Computed values

With DFT-PBE, we obtain for a germanium-on-phosphorus substitution (Ge(P)) in boron phosphide (R-3m, #166) (with 12.5% germanium) a lattice constant a of 3.250 Å, a lattice constant c of 15.88 Å, a mean distance from the doped site to its 4 nearest neighbours of 2.106 Å and a change in volume per atom of 2.479 %.